Calculations on the dissociation of adsorbed (CH3)3CNH2 to adsorbed CH3C(CH2)(CH3)NH2 and H on Rh(111) with 1.9 preadsorbed acetylacetonate ligands per nm² (1.57 nm² cell, acac: acetylacetonate) with rev-vdW-DF2 yield a C-H distance in the transition state (breaking bond) of 1.56 Å, a magnitude of the transition state's imaginary frequency (rigid slab) of 939 cm-1, a net Bader charge on the adsorbate in the transition state of 0.20 e and a zero-point correction to the forward barrier of -0.15 eV.
With r²SCAN+rVV10, we obtain for the Cu(111)/double-layer graphene coincidence interface containing P (substituting on the most compressed Cu site, one solute atom per 0.66 nm², matched at 12:13 surface cells, rotated by 16.1°, graphene strained by -1.5% and -1.5%) (remark: not checked against measurements; an idealized interface, with no sites tried inside the graphene) a segregation energy from a substitutional site in bulk Cu (negative if bound) of 0.09 eV.
With r²SCAN+rVV10, we obtain for a loss peak (mostly the Ir-H stretch of IrH bonded to 9 Ir) in the infrared difference spectrum (after less before, reacting groups only, field normal to the surface, 20 cm-1 line width) of the step C5H5* + H* → CpH (earlier: CpH dissociates at a bond to H) on Ir(111) (clean) (1.0 nm² cell) (remark: such values missed their lab check in r2SCAN+rVV10; the product may have lower forms) a harmonic wavenumber of 2180 cm-1.
With TASK on r²SCAN geometries, we obtain for Cd-doped SiGe (F-43m, 3.7×10²⁰ cm⁻³, 1.56% of Ge sites substituted) (ordered alloy, periodic array of neutral dopants, at the undoped r2SCAN lattice, no spin-orbit coupling) (remark: not checked against measurements; its carriers are neither clearly free nor bound) a shift of the conduction band edge on doping (aligned at the host's cores) of 0.040 eV, a spectral weight kept by the conduction band edge of 98 %, a share of the conduction band edge on Cd of 0.5 % and a spin splitting of the conduction band edge (minority minus majority) of 0.002 eV.
Calculations on gaseous ZnCl(NEtMe) (name: chloro(ethylmethylamido)zinc) with binary-encounter-Bethe (BEB) theory on G0W0 levels//ωB97X-D3(BJ) (remark: not checked against measurements) yield an electron energy at the peak of the ionization cross section of 78 eV.
With HSE, we obtain for the Y-La pair (Y_{Hf}–La_{Hf}) in m-hafnium(IV) oxide (charge -1, spin 1/2, about C1 symmetry, nucleus: La with 7 O at 2.24 to 2.44 Å, part of the defect, 2.3 Å from the atom with the most spin) (remark: this charge is never the stable one; the isotropic part lacks core polarization) an isotropic ¹³⁹La hyperfine coupling a of 173 MHz and an axial ¹³⁹La hyperfine coupling b (A∥ = a + 2b) of 53.4 MHz.
With r²SCAN on HSE06 geometries, we obtain for vanadium substituting for In in bixbyite diindium trioxide (charge 0, spin 1, on the In site with 6 O at a mean 2.19 Å, about C2 symmetry) a net spin on all the In atoms of 0.04 electrons, a net spin on all the O atoms of 0.09 electrons and a net spin on all the V atoms of 1.87 electrons.
Calculations on an O atom (bonded to 1 In and 2 Ga; 3.61 Å from the defect) at interstitial H (charge +1; as a hydroxyl; nearest metals Ga at 2.3 Å, Zn at 2.4 Å, Zn at 2.5 Å, Zn at 2.7 Å and Ga at 2.9 Å) in amorphous In-Ga-Zn oxide (In:Ga:Zn = 1:3:2) with r²SCAN (remark: not checked against measurements; a learned potential made the glass; includes a lasting rearrangement of the glass; without the cell's charged background, about 0.2 eV higher per unit of positive charge; with the core hole its sign may differ) yield an initial-state O 1s binding-energy shift (relative to its element's mean in the defect-free film) of 0.20 eV and an initial-state O 1s binding-energy shift (relative to the same atom without the defect) of 0.08 eV.
With ωB97M-V//r²SCAN+rVV10, we obtain for the ligand transfer F* + SnCl4 → Cl* + SnFCl3, which hands Cl to a top Hf atom (originally bonded to 6 F) on (100) facet of HfF4 (1.52 nm² cell) (remark: not checked against measurements) an adsorption energy before reaction (negative if bound) of -0.80 eV, a reaction energy (from the separated reactants to the separated products) of 0.58 eV, a reaction energy (from the separated reactants to the adsorbed products, before desorption) of -0.44 eV and a desorption energy of the gaseous product of 1.02 eV.
Calculations on cleavage through a sheet of P on Si sites in the (111) plane of Si (space group Fd-3m) (3.9 P per nm² or 1 per 2 primitive cells of the plane, neutral cell, cut between atomic planes 2.36 Å apart, with P on the relaxed surface after cleaving) with r²SCAN (remark: may depend on the slab's thickness; may be a surface state) yield a depth of the highest filled level below the vacuum level (of the face with P) of 5.27 eV.
Calculations on an O atom (bonded to 3 Hf at 2.08 to 2.16 Å; 4.3 Å into the amorphous HfO2 from the SiO2/HfO2 interface nearest the channel's upper face) in a stack of HfO2/SiO2 on (001) Si0.5Ge0.5 coherently strained to silicon with PBEsol ΔSCF on HSE06 geometries (remark: atoms' shifts narrowly missed their lab check; one small model of the interface; the alloy is an ordered stand-in; a final state kept from drawing electrons into an empty level; includes this model's interface dipole) yield a core-level O 1s binding-energy shift (relative to the mean line inside the amorphous SiO2 on the channel's upper face) of -1.63 eV, an initial-state part of the O 1s shift (relative to the mean line inside the amorphous SiO2 on the channel's upper face) of -0.26 eV and a final-state (screening) part of the O 1s shift (relative to the mean line inside the amorphous SiO2 on the channel's upper face) of -1.37 eV.
With RPBE//rev-vdW-DF2, we obtain for the reaction MoH2Cp2* → MoHCp2* + H* on Mo(110) precovered with 4.6 NH per nm² (1.75 nm² cell) an energy of the transition state relative to the gas-phase reactant of -1.52 eV and an energy of the transition state less that on the clean surface, both relative to the gas of 0.67 eV.
With PBEsol on HSE06 geometries, we obtain for B on Mg's site next to Ti on Mg's site in MgO (space group Fm-3m) (charge +1, spin 1, about C1 symmetry) a net spin on all the B atoms of 0.03 electrons, a net spin on all the Mg atoms of 0.14 electrons, a net spin on all the O atoms of 0.30 electrons and a net spin on all the Ti atoms of 1.52 electrons.
Calculations on the gas-phase silylation Ti(CH3)2Cp2 + SiH4 → Ti(SiH3)(CH3)2Cp + CpH with ωB97M-V//ωB97X-D3(BJ) yield a Eckart tunneling factor at the highest transition state (100 °C) of 1, a Eckart tunneling factor at the highest transition state (200 °C) of 1, a Eckart tunneling factor at the highest transition state (300 °C) of 1 and a Eckart tunneling factor at the highest transition state (400 °C) of 1.
With r²SCAN, we obtain for an O vacancy with added H and F near the interface of Si4O5N2 on Si(001) (0.3 Å into the amorphous Si4O5N2 from interface 1) (remark: one site in one model; shallow levels aren't counted; its depth differs with its charge) a stable charge across the gap of Si of 0.00 e.
With r²SCAN+rVV10, we obtain for the band of the Al-O stretch of OH bonded to two Al (2 modes per cell) at the reacting site after the step O-H* + Si(nPr)Cl3 → O-Si(nPr)Cl2* + HCl on hydroxyl-covered (0001) face of alpha-Al2O3 with 15.3 bridged OH groups/nm² (1.4 nm² cell) (remark: the product may have lower forms) a mean length of the stretching bonds of 1.803 Å and a Cartesian force constant between the bond's two atoms (along the bond) of 11.6 eV/Å².